Simulation summary

Q: What does Tersoff (force field) give for hexagonal-diamond Ge (+2.4% uniaxial strain along [11-20], other dimensions held)?
A: The lowest zone-centre optic mode frequency (negative when imaginary) is 108.0 1/cm.

Task: estimate the GGA-PBE result for tetragonal WSi2 (-1.5% uniaxial strain along [100]).
Answer: lowest zone-centre optic mode frequency (negative when imaginary) 258.1 1/cm

Q: What does MACE-MPA-0 (machine-learned potential) give for FeNi2Si (Fm-3m) (on the lattice of Ru2FeSi)?
A: The lowest zone-centre optic mode frequency (negative when imaginary) is 106.6 1/cm.

Q: What does MACE-MPA-0+D3(BJ) (machine-learned potential) give for 2H-SnS2 (P-3m1)?
A: The lowest zone-centre optic mode frequency (negative when imaginary) is 200.8 1/cm.

Q: What does r²SCAN give for ZrHfO4 (P-4m2)?
A: The lowest zone-centre optic mode frequency (negative when imaginary) is 83.84 1/cm.

Q: What does PET-MAD-S 1.6 (machine-learned potential) give for Tl2As2TiS6 (P-3)?
A: The lowest zone-centre optic mode frequency (negative when imaginary) is 35.63 1/cm.

Q: What does PBE+D3(BJ) give for Al4TeSe2S (P3m1) (-1.5% biaxial strain in the (0001) plane)?
A: The lowest zone-centre optic mode frequency (negative when imaginary) is 21.35 1/cm, the average high-frequency dielectric constant is 7.278 and the isotropically averaged refractive index n(λ → ∞) is 2.698.

Task: estimate the PET-OMat-S (machine-learned potential) result for In4P2AsSb (Pm).
Answer: lowest zone-centre optic mode frequency (negative when imaginary) 33.31 1/cm

Q: What does MACE-MPA-0 (machine-learned potential) give for CdHgTe2 (P63mc)?
A: The lowest zone-centre optic mode frequency (negative when imaginary) is 18.77 1/cm.

Q: What does LDA give for 2H-MoTe2 (-1% biaxial strain in the (0001) plane)?
A: The lowest zone-centre optic mode frequency (negative when imaginary) is 26.34 1/cm.

Q: What does PBE+D3(BJ) give for 2H-GaS (+4.5% biaxial strain in the (0001) plane, other dimensions held)?
A: The lowest zone-centre optic mode frequency (negative when imaginary) is 21.61 1/cm.

Q: What does r²SCAN give for FeMg2H6 (Fm-3m)?
A: The lowest zone-centre optic mode frequency (negative when imaginary) is 183.6 1/cm.